| compound | space group | functional | result |
|---|---|---|---|
| Pd3PtP2Te6 | #164 | r²SCAN | mass per unit volume 7.896 g/cm^3; mean NN distance 2.595 angstrom; lattice constant a 7.952 angstrom; lattice parameter c 5.153 angstrom; Pd–neighbour distance averaged over the 6 closest atoms 2.610 angstrom; Pt–neighbour distance averaged over the 6 closest atoms 2.700 angstrom |
| ordered Ga0.75Al0.25P0.5Sb0.25As0.25 | #1 | HSE06 | mass per unit volume 4.477 g/cm^3; mean NN distance 2.411 angstrom; lattice constant a 7.705 angstrom; lattice constant b 7.716 angstrom; lattice parameter c 8.025 angstrom; Sb–neighbour distance averaged over the 4 closest atoms 2.584 angstrom |